Simulation summary

Crystal; System; Method; Remark; Result
β-Si3N4; O_{i}–P_{Si} center, net spin 0 μB at charge +1 and 1 μB at charge 0, in a metastable form at charge 0; DD-r²SCAN; "the pair isn't bound at some charges; the carrier changes its orbital on the way; other motions may carry the capture; such barriers missed their lab check, and real ones can be far lower"; Marcus capture barrier (electron capture at charge +1) 0.05 eV
wurtzite AlN; Ti_{Al}–S_{N} center, charge 0, spin 1, about C3v symmetry, nucleus: Ti with 4 N at 2.04 to 2.42 Å and 1 S at 2.35 Å, part of the defect and with the most spin; r²SCAN on HSE06 geometries; "transition-metal guests' couplings missed their lab check; much of the isotropic part may be the PAW potential's error; the orbital term is left out, and may be large; in a test radical the isotropic part was over 25% off the all-electron value"; isotropic ⁴⁷Ti hyperfine coupling a 16.5 MHz
Ga-Zn-O in the amorphous phase (Ga:Zn at. ratio 1:1); "O atom (bonded to 2 Ga; 2.82 Å from the defect) at interstitial H (charge -1; as H on metal; nearest metals Zn at 1.6 Å, Zn at 1.8 Å, Ga at 3.1 Å, Ga at 3.1 Å and Zn at 3.3 Å)"; HSE06 on r²SCAN geometries; "such values missed their lab check; a learned potential made the glass; usually not the lowest form at this charge"; quadrupole coupling C_Q of ¹⁷O -6.69 MHz
initially bare Nb(110), after adsorbing 13.0 Br per nm²; reaction Br(g) → Br(surface), 0.92 nm² cell; RPBE//r²SCAN+rVV10; "r2SCAN+rVV10 missed its lab check; a rebuilt layer, which a real surface needn't reach"; mean reaction energy (from zero up to this coverage) -2.81 eV
transition-state structure for B diffusing into ScSi(010) (Sc termination); axes c < a < b, 1.7 B atoms/nm², between its most stable site up to 2.15 Å deep and that 2.15 to 4.3 Å deep; rev-vdW-DF2; "run without spin, though it may be magnetic; the saddle leads to a state with a displaced host atom"; "vibrational frequency of B in the fixed host (lower of two modes across the path) 582 cm⁻¹; vibrational frequency of B in the fixed host (higher of two modes across the path) 798 cm⁻¹"
Hf at an Ta site in a-Ni50Ta50; mean over sites; r2SCAN; a learned potential made the glass; "Bader charge of Hf 1.19 e; Bader volume of Hf 13.7 Å³; magnetic moment of Hf 0 μB; distance from Hf to its nearest atom 2.51 Å"
outdiffusion of fluorine at the NiAl(100) surface with Al termination; the most weakly bound atom of an adsorbed layer of 4.5 F atoms/nm² (3 per cell), with the others left on the surface, from its most stable site 2.15 to 4.3 Å deep to that up to 2.15 Å deep; BEEF-vdW + harmonic transition-state theory on rescaled rev-vdW-DF2 geometries and vibrations; not checked against measurements; "log10 of the rate constant in s⁻¹ (200 °C) 11.3; log10 of the rate constant in s⁻¹ (300 °C) 11.5; log10 of the rate constant in s⁻¹ (400 °C) 11.7"
SiBr3I* → SiBr3* + I* on the Si/Ti-terminated C54-TiSi2(131) surface (lattice parameters a < b < c); -; r²SCAN+rVV10//rev-vdW-DF2; "the same calculation in rev-vdW-DF2 missed its lab check; it probably has a faster way to split; no saddle, as the path falls straight to the products; the top lies below the separated reactants or products"; energy of the proposed path's top relative to the gas-phase reactant -2.43 eV